Simulation summary

DFT-r2SCAN predicts that the Ar interstitial in Ta2N (P-31m) (another low-energy site, Ar with 6 Ta and 8 N neighbors, 2.16 Å from the nearest ideal Ta lattice position) has a shortest argon-tantalum distance of 2.53 Å and a shortest argon-nitrogen distance of 2.59 Å.